[HISS] monoclinic hafnium(IV) oxide, H-N pair (H(i)–N(O)), O sublattice position coordinated by 3 Hf atoms, mean separation 2.08 Å, total spin magnetization 1 μB (charge state +3), 0 μB (charge state +2), metastable state of the +3 defect (remark: it has rearranged away from the named sites; one charge is never the lowest (negative U); the pair isn't bound at some charges; such values missed their lab check): vertical emission energy for recombination of a conduction band electron with the defect in charge state +3 = 4.00 eV